When a pair made of an interstitial O atom and Si-site Be in 4H-SiC (P6₃mc, no. 186) (4H host, defect with charge -1 and Cs point-group symmetry) is calculated with HSE06 at r2SCAN's lattice, the O-C bond distance at the defect site is 1.353 angstrom and the Be-O bond distance at the defect site is 1.775 angstrom.
When an O atom (in C2F3O2; bonded to C, and to Zr of the surface; one of 2 alike) of reacted CF3COOH (split into C2F3O2 (on Zr) and H (on O)) on bare (-111) surface of monoclinic ZrO₂ (at a coverage of 0.75/nm²) is calculated with r2SCAN+rVV10 (remark: other products may be lower), the bond length d(O-C) is 1.24 angstrom, the O–Zr(surf) bond length is 2.23 angstrom and the vertical position with respect to the top non-H surface atom prior to adsorption is 0.9 angstrom.